First-principles data

O6Sr2TiZr in #87, [100]–[001] shear strain: +1.8% by DFT-PBEsol => mean distance to the nearest neighbour 2.089 Å, shortest distance from O to its first shell of neighbours 1.956 Å, longest distance from O to its first shell of neighbours 2.085 Å
B2SiTa3 in #164, keeping the Ta3C2Si lattice by DFT (LDA) => mean distance to the nearest neighbour 2.273 Å, mean distance from the B site to its 6 nearest neighbours 2.208 Å
monoclinic O2Zr, ε_biax = +2% in the (001) plane, all other strains zero by DFT-PBEsol => mean distance to the nearest neighbour 2.108 Å, shortest distance from O to its first shell of neighbours 2.075 Å, longest distance from O to its first shell of neighbours 2.321 Å
Si2Zr in #70, ε_biax = +3% in the (001) plane, all other strains zero by DFT-PBEsol => mean distance to the nearest neighbour 2.669 Å, shortest distance from Zr to its first shell of neighbours 2.722 Å, longest distance from Zr to its first shell of neighbours 3.054 Å
Al2GaN4Sc in #99, ε = -3% along [100], all other strain components zero by DFT-PBE => mean distance to the nearest neighbour 2.019 Å, shortest distance from Ga to its first shell of neighbours 2.051 Å, longest distance from Ga to its first shell of neighbours 2.300 Å
LaMg2Mn in #123, keeping the LaMnAl2 lattice by DFT-PBEsol => mean distance to the nearest neighbour 2.723 Å, mean distance from the Mg site to its 5 nearest neighbours 2.683 Å
CsScSeTe in #69, keeping the CsAlSeTe lattice by DFT-PBE => mean distance to the nearest neighbour 2.861 Å, mean distance from the Sc site to its 4 nearest neighbours 2.686 Å
B5N8Sb3 in #156, keeping the Al3B5N8 lattice by r2SCAN+D3(BJ) => mean distance to the nearest neighbour 1.719 Å, mean distance from the Sb site to its first shell of neighbours 2.108 Å
BaPbZr2O6 in Pmm2, +4.5% shear strain between [001] and [100] by DFT-PBE => mean distance to the nearest neighbour 2.176 Å, shortest distance from Pb to its first shell of neighbours 2.406 Å, longest distance from Pb to its first shell of neighbours 2.769 Å
Sc3InN4 in R-3m, +3.6% uniaxial strain along [1-100], other dimensions held by DFT-PBE => mean distance to the nearest neighbour 2.282 Å, shortest distance from N to its first shell of neighbours 2.266 Å, longest distance from N to its first shell of neighbours 2.383 Å
CaFe4O8Zn in #160, uniaxially strained by -3% along [1-100] by DFT-PBE (remark: doubtful: the cells may differ in a second way, such as a distortion that only some of them made, so their differences needn't come from the stated change) => mean distance to the nearest neighbour 1.955 Å, shortest distance from Fe to its first shell of neighbours 1.904 Å, longest distance from Fe to its first shell of neighbours 2.294 Å, mean transverse strain 1.125 %
GaIn3Se4, two-dimensional crystal, +4% in-plane biaxial strain by DFT-PBEsol => mean distance to the nearest neighbour 2.606 Å, height between the outermost atoms 5.157 Å, shortest distance from Ga to its first shell of neighbours 2.505 Å, longest distance from Ga to its first shell of neighbours 2.631 Å
GeO4Si in #5, ε_biax = +1.5% in the (001) plane, all other strains zero by DFT-PBEsol => mean distance to the nearest neighbour 1.688 Å, shortest distance from Ge to its first shell of neighbours 1.759 Å, longest distance from Ge to its first shell of neighbours 1.773 Å
Na2CoGaO4 in C2/m, +2.4% uniaxial strain along [010], other dimensions held by DFT-PBEsol => mean distance to the nearest neighbour 2.051 Å, shortest distance from Ga to its first shell of neighbours 1.996 Å, longest distance from Ga to its first shell of neighbours 2.029 Å
rutile FeF2 in P42/mnm by DFT-r2SCAN (remark: doubtful) => mean distance to the nearest neighbour 1.976 Å
BaSrTi2O6 in P4/mmm, on the lattice of BaSrHf2O6 by DFT-PBEsol => mean distance to the nearest neighbour 2.217 Å, mean distance from the Ti site to its 6 nearest neighbours 2.063 Å
CoGe in #198, keeping the CoSi lattice by DFT-PBE => mean distance to the nearest neighbour 2.325 Å, mean distance from the Ge site to its 13 nearest neighbours 2.551 Å
In4N5Y in #87, keeping the YSc4N5 lattice by DFT-PBE => mean distance to the nearest neighbour 2.253 Å, mean distance from the In site to its 6 nearest neighbours 2.295 Å
Ba2O6TiV in #123, ε = +3% along [001], all other strain components zero by DFT-r2SCAN => mean distance to the nearest neighbour 2.155 Å, shortest distance from V to its first shell of neighbours 1.980 Å, longest distance from V to its first shell of neighbours 2.037 Å
O2Ti in #9, keeping the GeO2 lattice by DFT-PBE => mean distance to the nearest neighbour 1.811 Å, mean distance from the Ti site to its 4 nearest neighbours 1.814 Å
Ga3O7P in #160, ε_biax = +3% in the (0001) plane, all other strains zero by DFT-PBE => mean distance to the nearest neighbour 1.760 Å, shortest distance from O to its first shell of neighbours 1.538 Å, longest distance from O to its first shell of neighbours 1.951 Å
GaTa in #59, keeping the TiTa lattice by DFT-PBE => mean distance to the nearest neighbour 2.777 Å, mean distance from the Ga site to its 12 nearest neighbours 2.941 Å
Al2Ge4O11 in #2, ε = +1% along [010], all other strain components zero by r2SCAN+D3(BJ) => mean distance to the nearest neighbour 1.739 Å, shortest distance from O to its first shell of neighbours 1.692 Å, longest distance from O to its first shell of neighbours 1.949 Å
WS2, sheet, -1% biaxial strain in its plane by DFT-PBE => mean distance to the nearest neighbour 2.413 Å, height between the outermost atoms 3.166 Å, shortest distance from W to its first shell of neighbours 2.413 Å, longest distance from W to its first shell of neighbours 2.413 Å